Ge3Os2Ta4 (Amm2) by DFT-r2SCAN → crystal density 15.35 g/cm^3, cohesion energy 6.88 eV per atom, density of states at the Fermi level 0.58 per eV per atom